With PET-OMat-S (machine-learned potential), we obtain for In8ZnAg3 (Pm-3m) (remark: without LO-TO splitting) a highest phonon wavenumber at q = 0 (without LO–TO splitting) of 142 cm^-1.
Calculations on the (100) face of BaH2TeO2F4 (Pmn21) (slab thickness = 4.1 Å) with HISS yield an electron affinity χ of 1.06 eV.
With r²SCAN+SOC, we obtain for Zr3S (Cmcm) (remark: doubtful: it includes the strain energy of another functional's geometry) a ΔE_f of -0.93 eV/atom.
With r2SCAN, we obtain for La2IrRhB2N2 (P-4m2) a ΔE_f of -1.25 eV/atom.
Calculations on In2CuAgAu2 (P-4m2) with PBEsol yield an average DOS within approximately ±0.4 eV of the Fermi level of 0.364 states/eV per atom.
Calculations on a neutral Ir vacancy (site 1 of 3) in YIr3 (C2/m) (36-atom cell, Y-rich) with PET-OMat-S (machine-learned potential) yield a formation energy E_f of 1.03 eV.
Calculations on a Te_S center (site 6 of 7) in CdAg4Ge2S7 (Cc) (1/14 substitution) with LDA (remark: doubtful: it includes the strain energy of another functional's geometry) yield a ΔE_sub of 0.75 eV.
With LDA, we obtain for Mg2CdHf3N6 (P31m) (remark: doubtful: it includes the strain energy of another functional's geometry) a ΔE_f of -1.54 eV/atom.